According to r2SCAN+SOC, Cs2NaVSe4 in P21/m has a valence-band spin splitting Δv of 0.00 meV, a k-linear spin-splitting coefficient of the valence band of 0.00 eV Å, a conduction-band spin splitting of 0.00 meV and a linear spin-splitting coefficient of the conduction band of 0.00 eV Å.
At the r2SCAN+SOC level, C20H18Br2O4 in P-1 shows a valence-band spin splitting Δv of 0.00 meV, a k-linear spin-splitting coefficient of the valence band of 0.00 eV Å, a conduction-band spin splitting of 0.00 meV and a linear spin-splitting coefficient of the conduction band of 0.00 eV Å.
According to r2SCAN+SOC, CsAcGeS4 in P21/m has a valence-band spin splitting Δv of 0.00 meV, a k-linear spin-splitting coefficient of the valence band of 0.00 eV Å, a conduction-band spin splitting of 0.00 meV and a linear spin-splitting coefficient of the conduction band of 0.00 eV Å.
According to r2SCAN+SOC, lead(II) metavanadate in Pnma has a valence-band spin splitting Δv of 0.00 meV, a k-linear spin-splitting coefficient of the valence band of 0.00 eV Å, a conduction-band spin splitting of 0.00 meV and a linear spin-splitting coefficient of the conduction band of 0.00 eV Å.
At the r2SCAN+SOC level, C10H11BrN3O3Re in P-1 shows a valence-band spin splitting Δv of 0.00 meV, a k-linear spin-splitting coefficient of the valence band of 0.00 eV Å, a conduction-band spin splitting of 0.00 meV and a linear spin-splitting coefficient of the conduction band of 0.00 eV Å.
According to r2SCAN+SOC, Li6MgCl8 Suzuki phase has a valence-band spin splitting Δv of 0.00 meV, a k-linear spin-splitting coefficient of the valence band of 0.00 eV Å, a conduction-band spin splitting of 0.00 meV and a linear spin-splitting coefficient of the conduction band of 0.00 eV Å.
At the r2SCAN+SOC level, KAg2AsBr6 in R3 shows a valence-band spin splitting Δv of 4 meV, a k-linear spin-splitting coefficient of the valence band of 0.09 eV Å, a conduction-band spin splitting of 4 meV and a linear spin-splitting coefficient of the conduction band of 0.15 eV Å.
At the r2SCAN+SOC level, BaAg2GeSe2S2 in Fmm2 shows a valence-band spin splitting Δv of 0.00 meV, a k-linear spin-splitting coefficient of the valence band of 0.08 eV Å, a conduction-band spin splitting of 0.00 meV and a linear spin-splitting coefficient of the conduction band of 0.10 eV Å.
At the r2SCAN+SOC level, C5H9NO2 in P212121 shows a valence-band spin splitting Δv of 0.00 meV and a conduction-band spin splitting of 0.00 meV.
According to r2SCAN+SOC, La2ZnPtO6 in R-3 has a valence-band spin splitting Δv of 0.00 meV, a k-linear spin-splitting coefficient of the valence band of 0.00 eV Å, a conduction-band spin splitting of 0.00 meV and a linear spin-splitting coefficient of the conduction band of 0.00 eV Å.
At the r2SCAN+SOC level, Y2Bi2O7 in P21 shows a valence-band spin splitting Δv of 3 meV and a conduction-band spin splitting of 5 meV.
At the r2SCAN+SOC level, BaAg2F4 in I41/a shows a valence-band spin splitting Δv of 0.00 meV, a k-linear spin-splitting coefficient of the valence band of 0.00 eV Å, a conduction-band spin splitting of 0.00 meV and a linear spin-splitting coefficient of the conduction band of 0.00 eV Å.
According to r2SCAN+SOC, Ag4Hg3Sn2Se9 in P1 has a valence-band spin splitting Δv of 24 meV, a k-linear spin-splitting coefficient of the valence band of 0.50 eV Å, a conduction-band spin splitting of 0.00 meV and a linear spin-splitting coefficient of the conduction band of 0.25 eV Å.
At the r2SCAN+SOC level, Cs2K3NaBr6 in C2/m shows a valence-band spin splitting Δv of 0.00 meV, a k-linear spin-splitting coefficient of the valence band of 0.00 eV Å, a conduction-band spin splitting of 0.00 meV and a linear spin-splitting coefficient of the conduction band of 0.00 eV Å.
According to r2SCAN+SOC, Ba3Ge2As4 in C2/c has a valence-band spin splitting Δv of 0.00 meV, a k-linear spin-splitting coefficient of the valence band of 0.00 eV Å, a conduction-band spin splitting of 0.00 meV and a linear spin-splitting coefficient of the conduction band of 0.00 eV Å.
At the r2SCAN+SOC level, C11H9NO4 in P-1 shows a valence-band spin splitting Δv of 0.00 meV, a k-linear spin-splitting coefficient of the valence band of 0.00 eV Å, a conduction-band spin splitting of 0.00 meV and a linear spin-splitting coefficient of the conduction band of 0.00 eV Å.